Computed values

compound; case; functional; remark; Mayer bond order for the Hf-C bond being cleaved; Mayer bond order for the Si-N bond being cleaved; MBO of the forming Hf–N bond
transition state of the gas-phase reaction HfCp2Cl2 + cyclo[NHSiH2NHSiH2] → Hf(NHSiH2NHSiH2(cyclo[CHCHCHCHCH]))CpCl2; "singlet path; second reactant: a molecular model of a silazane ring of two Si; surface modeled: silicon nitride"; ωB97X-D3(BJ); another of the model's groups binds in the highest saddle, which may lie too low; 0.60; 0.76; 0.57